Computed values

compound, symmetry, functional, bulk modulus K [GPa]
CsIr2As2, "I4/mmm, tetragonal", r2SCAN+rVV10, 65
PtGaTe3Cl, "P-3m1, trigonal", r2SCAN+D4, 29
V3B4, "Immm, orthorhombic", r2SCAN, 292
MoTc2Al, Fm-3m, r2SCAN, 256
CsRbSc4Hf6N12, P2/m, r2SCAN, 171
Hf2ZrN2, "R-3m, rhombohedral", r2SCAN, 217
SrGeN2, "P2_12_12_1, orthorhombic", PBEsol, 116
Al2GeO4F2, P42/mnm, r2SCAN, 208